* monoclinic MgCs2Br4 in P21/m, monoclinic: r2SCAN+rVV10 computed smallest valence-to-conduction band separation at the same k-point 4.81 eV
* ZrCoIr in Imma: DFT-r2SCAN density 12.2 g/cm^3